DFT results

| Crystal | Space group | Case | Functional | Remark | Result |
|---|---|---|---|---|---|
| GaAl3AsSb3 | P3m1 | - | r2SCAN+D3(BJ)-ATM | - | theoretical energy of the lowest unoccupied state relative to the highest occupied state 0.000 eV |
| CsKNiC4N4 | C2/c | neutral V_N (site 1 of 2), supercell size: 44 atoms | PBEsol | - | theoretical energy of the lowest unoccupied state relative to the highest occupied state 0.981 eV |
| Ge2MgSb7Te14 | Cm | dopants on mutually distant sites | LDA | - | theoretical energy of the lowest unoccupied state relative to the highest occupied state 0.000 eV |
| rocksalt SnSe | - | Nb_Sn, 12.5% Nb doping | SCAN+rVV10 | - | theoretical energy of the lowest unoccupied state relative to the highest occupied state 0.000 eV |
| In7AlAs5Sb3 | Pm | neutral In-on-As antisite (site 3 of 5), 32-atom cell | r2SCAN+D3(BJ)-ATM | - | theoretical energy of the lowest unoccupied state relative to the highest occupied state 0.000 eV |
| ordered Ge0.75Si0.25 | P21/m | Al_Ge (site 1 of 3), substitution level 1/48 | GFN1-xTB (tight binding) | - | theoretical energy of the lowest unoccupied state relative to the highest occupied state 0.000 eV |
| K2Sc2As2O | I4/mmm | Ba_K, substitution level 1/10 | HLE16 | - | theoretical energy of the lowest unoccupied state relative to the highest occupied state 0.000 eV |
| alpha-SrSiO3 | - | In_Si (site 1 of 2), substitution level 1/6 | HISS | doubtful: the k-mesh, or the interpolation on it, may be too coarse | theoretical energy of the lowest unoccupied state relative to the highest occupied state 0.455 eV |
| ordered Hg0.625Zn0.375Te | P1 | - | LDA | doubtful: the k-points may have missed a band edge, or a crossing of bands | theoretical energy of the lowest unoccupied state relative to the highest occupied state 0.048 eV |
| Al6As5Sb | P3m1 | neutral V_As (site 2 of 5), supercell size: 48 atoms | r²SCAN | doubtful: the moment doesn't fit the electron count, so bands are partly filled on this k-mesh | theoretical energy of the lowest unoccupied state relative to the highest occupied state 0.000 eV |
| Ga4N3P | I-42m | C_N (site 2 of 2), 8.33% C doping | DD-RSH-CAM | - | theoretical energy of the lowest unoccupied state relative to the highest occupied state 0.000 eV; total spin moment m_s of the cell 1 μ_B; maximum spin magnetic moment on a single atom 0.342 μ_B |
| Ti6Al2O | Fm-3m | neutral Al vacancy, 36-atom cell | PBEsol | doubtful: the moment doesn't fit the electron count, so bands are partly filled on this k-mesh | theoretical energy of the lowest unoccupied state relative to the highest occupied state 0.000 eV |